DFT results

Calculations on the gas-phase dissociative ionization e⁻ + B(NMe3) → B⁺ + NMe3 + 2 e⁻ with r²SCAN-D4//ωB97X-D3(BJ) (remark: not checked against measurements) yield a thermochemical threshold energy at 0 K of 9.87 eV.
Calculations on the gas-phase ion-pair formation e⁻ + GeCl3(OtBu) → GeCl2(OtBu)⁺ + Cl⁻ + e⁻ with PBE0-D3(BJ)//ωB97X-D3(BJ) (remark: not checked against measurements) yield a thermochemical threshold energy at 0 K of 7.99 eV.
With transition-state theory on optB88-vdW//r²SCAN+rVV10, we obtain for pyridine adsorbed on amorphous MoO3, OH coverage 4.1 nm⁻² (native MoOx model) (1.46 nm² cell, gas at 10 Pa) (remark: not checked against measurements; one patch of a glass that a learned potential made) a log10 of the equilibrium fractional coverage by the intact molecule, ignoring reactions (250 °C) of -4.8.
Calculations on the gas-phase ion-pair formation e⁻ + AlH2(nPr) → AlH(nPr)⁺ + H⁻ + e⁻ with B2GP-PLYP-D3(BJ)//ωB97X-D3(BJ) (remark: not checked against measurements) yield a thermochemical threshold energy at 0 K of 9.23 eV.
With optB88-vdW//rev-vdW-DF2, we obtain for the reaction Ti(CH3NCH2)(N(CH3)2)2(Cp)* → Ti(N(CH3)2)2(Cp)* + CH3NCH2* on Si-terminated C54-TiSi2(111) (remark: this method puts whole depositions too far uphill) a reaction energy (each species adsorbed separately) of -0.91 eV.
Calculations on cyclo[C(CHCH2)CHCHCHCH]* on Al/Co-terminated CoAl(110) with rev-vdW-DF2 yield a net Bader charge on the adsorbate of -1.16 e, a work function change on adsorption (one adsorbate per 0.91 nm²) of -0.85 eV and a highest harmonic wavenumber of the adsorbate of 3065 cm-1.
Calculations on wurtzite ZnO doped with 50% Cd on the cation sites (stress-free, one quasi-random Zn24Cd24O48 cell, single domain) with HSE (remark: the same calculation in r2SCAN+rVV10 missed its lab check) yield a piezoelectric constant d33 of 19.1 pm/V, a piezoelectric constant d31 of -8.6 pm/V, a piezoelectric constant d15 of -14.5 pm/V and a piezoelectric constant d33,f of a clamped film (along c) of 8.57 pm/V.
With GGA-PBEsol, we obtain for CaCu2Si2 (I4/mmm, tetragonal) (remark: not checked against measurements) a ballistic conductance per area (across the (001) plane) of 0.699 ×10¹⁵ S/m², a ballistic conductance per area (across the (100) plane) of 0.569 ×10¹⁵ S/m², a ballistic conductance per area (across the (110) plane) of 0.565 ×10¹⁵ S/m², a ballistic conductance per area (across the (101) plane) of 0.602 ×10¹⁵ S/m², a ballistic conductance per area (across the (111) plane) of 0.580 ×10¹⁵ S/m² and a ballistic conductance per area (mean over all planes) of 0.623 ×10¹⁵ S/m².